monoclinic magnesium mercury zinc telluride (Mg2Hg3Zn2Te7) (Cm); PET-OMAD-S (machine-learned potential); VRH shear modulus G 13.41 GPa; Hill-averaged Young's modulus 36.21 GPa; Poisson's ratio from the Hill-averaged bulk and shear moduli 0.350
monoclinic calcium magnesium carbide (Ca3MgC6) (Pm); PET-MAD-S 1.6 (machine-learned potential); VRH shear modulus G 24.56 GPa; Hill-averaged Young's modulus 66.42 GPa; maximum zone-centre vibrational frequency of the computational cell 1751 1/cm; Poisson's ratio from the Hill-averaged bulk and shear moduli 0.352; isotropic aggregate V_P 6.872 km s⁻¹; aggregate shear-wave velocity V_S 3.280 km s⁻¹
monoclinic silver lanthanum gallium oxide (Ag3LaGa2O6) (C2/m); HSE06; VRH shear modulus G 39.23 GPa; Hill-averaged Young's modulus 106.4 GPa; Poisson's ratio from the Hill-averaged bulk and shear moduli 0.356; isotropic aggregate V_P 5.055 km s⁻¹; aggregate shear-wave velocity V_S 2.388 km s⁻¹; Debye temperature (elastic) 331.6 K
orthorhombic yttrium palladium arsenide (YPdAs) (Pnma); SevenNet-l3i5 (machine-learned potential); VRH shear modulus G 40.37 GPa; Hill-averaged Young's modulus 107.4 GPa; Poisson's ratio from the Hill-averaged bulk and shear moduli 0.331; isotropic aggregate V_P 4.566 km s⁻¹; aggregate shear-wave velocity V_S 2.297 km s⁻¹; Debye temperature (elastic) 284.6 K
Ga4AlP3Sb2 (Cm); PET-OMat-S (machine-learned potential); VRH shear modulus G 38.98 GPa; Hill-averaged Young's modulus 96.14 GPa; Poisson's ratio from the Hill-averaged bulk and shear moduli 0.233; hardness (Vickers, empirical estimate) 5.885 GPa; isotropic aggregate V_P 5.034 km s⁻¹; aggregate shear-wave velocity V_S 2.969 km s⁻¹
LaScO3 (R-3); GGA-PBEsol; VRH shear modulus G 46.73 GPa; Hill-averaged Young's modulus 125.8 GPa; C11 230.2 GPa; C12 127.8 GPa; C13 92.26 GPa; C33 168.3 GPa
YMn3Al2Ga2O12 (C2/m); HSE06 (remark: not the ground state); VRH shear modulus G 128.2 GPa; Hill-averaged Young's modulus 323.7 GPa; max. atomic spin moment m_s 3.520 μ_B; mixing energy relative to YMn3Al4O12 and YMn3Ga4O12 in the Im-3 structure 4.081 meV per atom; Poisson's ratio from the Hill-averaged bulk and shear moduli 0.263; isotropic aggregate V_P 8.460 km s⁻¹
CoNi2Au3Sn6 (C2/m); SevenNet-0 (machine-learned potential); VRH shear modulus G 24.55 GPa; Hill-averaged Young's modulus 67.74 GPa; Poisson's ratio from the Hill-averaged bulk and shear moduli 0.380
orthorhombic silver indium titanium sulfide (AgInTiS3) (Cmcm); PET-MAD-S 1.6 (machine-learned potential); VRH shear modulus G 25.77 GPa; Hill-averaged Young's modulus 67.17 GPa; Poisson's ratio from the Hill-averaged bulk and shear moduli 0.303; isotropic aggregate V_P 4.411 km s⁻¹; aggregate shear-wave velocity V_S 2.344 km s⁻¹; Debye temperature (elastic) 279.9 K
rhombohedral AlCdSbS (R3m); GGA-PBEsol; VRH shear modulus G 23.54 GPa; Hill-averaged Young's modulus 61.73 GPa; C11 91.44 GPa; C12 37.00 GPa; C13 33.30 GPa
orthorhombic intermetallic Ni4CuAg2 (Cmcm); MACE-MPA-0 (machine-learned potential); VRH shear modulus G 57.68 GPa; Hill-averaged Young's modulus 152.2 GPa; maximum zone-centre vibrational frequency of the computational cell 241.2 1/cm; mixing energy relative to Ni4Cu3 and Ni4Ag3 in the I4/mmm structure 33.49 meV per atom; Poisson's ratio from the Hill-averaged bulk and shear moduli 0.319; isotropic aggregate V_P 4.832 km s⁻¹
orthorhombic intermetallic RuBiPb (Fdd2); PET-MAD-S 1.6 (machine-learned potential); VRH shear modulus G 40.50 GPa; Hill-averaged Young's modulus 104.1 GPa; maximum zone-centre vibrational frequency of the computational cell 204.3 1/cm; Poisson's ratio from the Hill-averaged bulk and shear moduli 0.285; isotropic aggregate V_P 3.368 km s⁻¹; aggregate shear-wave velocity V_S 1.848 km s⁻¹